| compound | method | remark | log10 of an upper bound on the high-pressure rate constant in s⁻¹ (200 °C) | log10 of an upper bound on the high-pressure rate constant in s⁻¹ (300 °C) | log10 of an upper bound on the high-pressure rate constant in s⁻¹ (400 °C) |
|---|---|---|---|---|---|
| gas-phase reaction BiMe2(OMe) → BiMe2 + OMe | a collision-limit estimate on ωB97M-V//PBE0-D3(BJ) | not checked against measurements | -8.4 | -3.7 | -0.4 |
| gas-phase reaction Mo(OEt)6 → Mo(OEt)5 + OEt | a collision-limit estimate on PBE0-D3(BJ) | not checked against measurements | -0.8 | 3.0 | 5.7 |